Simulation summary

r²SCAN+U gives SrCo3O6 [C2/m] an elastic tensor component C44 of 31.8 GPa, an elastic tensor component C55 of 39.6 GPa, an elastic tensor component C66 of 107 GPa, an elastic tensor component C15 of -13.9 GPa, an elastic tensor component C25 of 14.7 GPa and an elastic tensor component C35 of 2.8 GPa.
r²SCAN+rVV10 predicts that Y2Sc2BiSb [I4mm] has an average Bader volume of Y of 19.1 Å3, an average Bader volume of Sc of 17.5 Å3, an average Bader volume of Bi of 42.8 Å3 and an average Bader volume of Sb of 41.5 Å3.